CsCeTe4 (P4/nbm), at 300 K / r2SCAN+rVV10 / median mean free path of heat-carrying phonons: 17 nm / median group speed of heat-conducting phonon modes: 1.6 km s⁻¹ / median relaxation time τ of the heat carriers: 11 ps
orthorhombic Se (C2221, No. 20) / r2SCAN+rVV10 and r2SCAN / frequency of the most intense Raman mode: 185 1/cm / percentage of the total Raman spectral area in the strongest line: 40 / absolute Raman efficiency of the dominant peak: 28000 ×10⁻⁹ per cm per sr / Raman efficiency (total): 69000 ×10⁻⁹ per cm per sr / ⟨ε∞⟩: 7.90 [measured: Se (amorphous): electronic permittivity 6.6 (298 K)]
BiZn2VO6 (P-1), electrons / r2SCAN + SOC / Seebeck coefficient α for a doping density of 1e+18/cm³ at 600 K: -787 μV K⁻¹ / Seebeck coefficient α for a doping density of 1e+19/cm³ at 600 K: -588 μV K⁻¹ / Seebeck coefficient α for a doping density of 1e+20/cm³ at 600 K: -390 μV K⁻¹ / Seebeck coefficient α for a doping density of 1e+21/cm³ at 600 K: -191 μV K⁻¹
tetragonal Ag2AlBSe4 (I-4, No. 82) / HSE06 / ion-clamped dielectric constant: 6.59 / real part of the refractive index: 2.57 / double refraction: 0.080 / sub-bandgap reflectance: 0.193 / αe: 27.1 Å³ per formula unit
cubic PtAg7 (Fm-3m, No. 225) / r²SCAN / superconducting transition temperature for μ* = 0.10: 0.00 K / superconducting transition temperature for μ* = 0.16: 0.00 K
monoclinic La5Ta2O12 (C2/m, No. 12) / r²SCAN / La rms displacement from equilibrium along a, ⟨u_a²⟩^(1/2), at 298 K: 0.068 Å / square root of the b-axis mean-square displacement of La at 298 K: 0.070 Å / √⟨u_c²⟩ of La at 298 K: 0.069 Å / Ta rms displacement from equilibrium along a, ⟨u_a²⟩^(1/2), at 298 K: 0.059 Å / square root of the b-axis mean-square displacement of Ta at 298 K: 0.065 Å / √⟨u_c²⟩ of Ta at 298 K: 0.069 Å
monoclinic InGeO3 (C2/c, No. 15), valence-band holes / r2SCAN + SOC / Seebeck coefficient α for a doping density of 1e+18/cm³ at 600 K: 741 μV K⁻¹ / Seebeck coefficient α for a doping density of 1e+19/cm³ at 600 K: 542 μV K⁻¹ / Seebeck coefficient α for a doping density of 1e+20/cm³ at 600 K: 346 μV K⁻¹ / Seebeck coefficient α for a doping density of 1e+21/cm³ at 600 K: 159 μV K⁻¹
monoclinic CuTi2O5 (C2/c, No. 15), at 600 K / r²SCAN / median mean free path of heat-carrying phonons: 6.9 nm / median group speed of heat-conducting phonon modes: 3.5 km s⁻¹ / median relaxation time τ of the heat carriers: 1.7 ps